Simulation summary

1. rhombohedral cobalt aluminide in R$\bar{3}$m, No. 166, ordered variant in C2/m: DFT (PBE) c lattice constant 13.13 angstrom, volumetric mass density 5.739 g/cm3, average nearest-neighbor distance ⟨d$_{NN}$⟩ 2.500 angstrom; vs experiment: CoAl (B2, Pm-3m): density = 6.14 g/cm³ (from lattice parameters)
2. cubic ordered BaHf$_{0.5}$Ti$_{0.5}$O$_{3}$ in Fm$\bar{3}$m, No. 225: DFT (PBE) m$_{e}$* 0.64 m0
3. orthorhombic HfNbTi$_{2}$Si$_{4}$ in Pmmm, No. 47, under biaxial strain of +0.75% in the (100) plane: DFT (PBEsol) volume per atom 15.4 Å3/atom
4. rhombohedral ordered Cd$_{0.6}$Hg$_{0.4}$S$_{0.8}$Se$_{0.2}$ in R3m, No. 160: DFT (r2SCAN) calculated minimum vertical band gap 0.352 eV